| Compound | Symmetry | System | Theory | Remark | Result | experiment |
|---|---|---|---|---|---|---|
| NbBSe | P-3m1, #164 | spin-orbit: if heavy | r2SCAN | - | line resistivity at 8 nm linewidth and 300 K (square cross-section, r2SCAN with any spin-orbit coupling correction) 49.9 micro-ohm cm | - |
| Al4B6O15 | R3, #146 | temperature: 300 | r2SCAN | - | κL along c at room temperature (r2SCAN-BTE) 22.58 W/(m·K); phonon thermal conductivity divided by linear expansion coefficient at room temperature from r2SCAN 3.62 MW/m | - |
| SnAl2MgAs4 | I-4, #82 | wavelength: 670, thickness: 2500, diameter: 30, bias: 5, gap: HSE06, bands: semilocal | AMSET (on r²SCAN's bands) | - | photodiode electron mobility μn 900.8 cm²/(V s); hole mobility in the photodiode 132.3 cm²/(V s) | - |
| HgCo2O4 | Fd-3m | temperature: 300, grain: 50 | Boltzmann equation in PET-MAD, on a structure that the potential relaxed and DFT didn't | - | mean phonon thermal conductivity κph at room temperature and 50 nm grain size from the Boltzmann transport equation with a machine-learned interatomic potential 5.32 W/(m·K) | - |
| SnFe2S4 | P-42m, #111 | - | r2SCAN | - | volume per atom 22.2 Å³/atom | - |
| W2Ta3Sb | Pmm2, #25 | - | r²SCAN+rVV10 | - | mass per unit volume 16.42 g/cm³; formation energy ΔEcp relative to the most competing phases 132 meV per atom; cohesive energy 7.46 eV per atom; density of states at the Fermi energy 0.55 per eV per atom | - |
| AlZnCuAgSe4 | I-4, #82 | - | r²SCAN+rVV10, from the optical spectrum | - | Drude plasma frequency 2.22 eV | - |
| Na4Tl4Al6Si6O24BrF | P23 | elements: Na and Tl | r2SCAN | - | energy cost of the most favourable interchange of one sodium atom and one thallium atom -0.47 eV | - |
| PtNiNa4O4 | Pmmm, #47 | - | r2SCAN | - | ΔEf -1.31 eV per atom | - |
| AlCaB3O7 | Pc, #7 | - | r2SCAN | - | magnetic moment per atom 0.00 Bohr magnetons per atom | - |
| monoclinic MoO2 | - | - | r2SCAN | - | mass per unit volume 6.46 g/cm³; formation energy ΔEcp relative to the most competing phases -106 meV per atom; cohesive energy 5.87 eV per atom; density of states at the Fermi energy 0.16 per eV per atom | density = 6.47 g/cm³ (given as specific gravity), cohesive energy = 6.03 eV per atom (atomization enthalpy at 298 K, from measured heats, thermochemical cycle) |
| HoTlTe2 | R-3m, #166 | (0001) facet, another cut | r²SCAN+rVV10 | may be polar | surface energy 0.72 J/m^2 | - |
| AlAgTe2 | P-4m2, #115 | - | r²SCAN+rVV10 | - | ΔEf -0.37 eV per atom | - |
| WYB4 | Cmmm, #65 | (110) facet | r²SCAN+rVV10 | - | surface energy 2.98 J/m^2 | - |
| Au2MgK2 | Immm, #71 | - | r²SCAN+rVV10 | - | mass per unit volume 5.87 g/cm³; formation energy ΔEcp relative to the most competing phases 98 meV per atom; cohesive energy 2.51 eV per atom; density of states at the Fermi energy 0.37 per eV per atom | - |
| Mo3V2O14 | P3, #143 | - | HSE06 | - | calculated minimum direct energy gap 3.43 eV | - |
| Os5Sc15C19 | P2/m, #10 | - | r²SCAN+rVV10 | - | Drude plasma energy (maximum over directions) 2.91 eV; ratio of the highest to the intermediate plasma energy ħω_p 2.5 | - |
| CoTc6Mo | P-6m2, #187 | - | r2SCAN | - | mass per unit volume 11.06 g/cm³; cohesive energy 5.89 eV per atom; density of states at the Fermi energy 0.961 per eV per atom | - |
| TaLiN2 | R-3m, #166 | (0001) facet | r²SCAN+rVV10 | - | valence band maximum below the vacuum level 3.30 eV | - |
| Cd2Te3O8 | P1, #1 | - | phonons at Γ and the response to a field (r²SCAN) | - | static relative permittivity supplied to AMSET 13.2; effective polar optical phonon energy 42 meV | - |
| KNaSb2Se2S2 | P1 | (10-2) surface | r²SCAN+rVV10 | - | surface energy 0.26 J/m^2 | - |
| PdSrH6 | F-43m, #216 | - | r²SCAN+rVV10 | - | shear elastic modulus 9 GPa; modulus of elasticity 24 GPa | - |
| Pd6ZrSc | P4/mmm, #123 | (111) facet | r2SCAN | - | E_vac − EF 4.27 eV | - |
| BaNiO2 | Cmcm | (131) surface, no spin | r²SCAN+U | - | surface energy 1.09 J/m^2 | - |
| VTiO3 | R-3, #148 | - | r²SCAN+U | - | −ΔE_rxn with H2O(s) 0.15 eV per molecule | - |
| Nd4NiMn3O12 | P-1 | - | r²SCAN+U | 4f moments left out | magnetic moment per atom 0.65 Bohr magnetons per atom | - |
| IrBaLiF6 | F-43m, #216 | - | r2SCAN | - | bulk modulus K 65 GPa | - |
| CuHg2GaSe4 | I-42m | temperature: 300 | Boltzmann equation in PET-MAD, on a structure that the potential relaxed and DFT didn't | - | directionally averaged lattice contribution to the thermal conductivity at room temperature (MLFF + BTE) 0.89 W/(m·K); lattice thermal conductivity along the most conductive direction at room temperature from the Boltzmann transport equation with a machine-learned potential 1.00 W/(m·K); lowest directional lattice thermal conductivity at room temperature from the Boltzmann transport equation with a machine-learning interatomic potential 0.66 W/(m·K); κph anisotropy ratio (max/min, 300 K, MLFF + BTE) 1.53; direction-averaged LTC in the isotopically pure limit at room temperature (MLP-based phonon BTE) 0.89 W/(m·K); average phonon linewidth-to-frequency ratio at room temperature from the Boltzmann transport equation with a machine-learned interatomic potential 6.79 % | - |
| PtMnO4 | P21212, #18 | - | r²SCAN+U | - | mass per unit volume 8.73 g/cm³ | - |
| Ti2HoLaO5S2 | I4mm, #107 | - | r²SCANh | - | volume per atom 15.3 Å³/atom | - |
| GaTlO2 | Ima2, #46 | - | r²SCAN+rVV10 | - | mass per unit volume 8.25 g/cm³; formation energy ΔEcp relative to the most competing phases -11 meV per atom; cohesive energy 4.38 eV per atom | - |
| AuCu8Ag3O6 | C2/m, #12 | - | r²SCAN+U | - | shear elastic modulus 8 GPa; modulus of elasticity 24 GPa | - |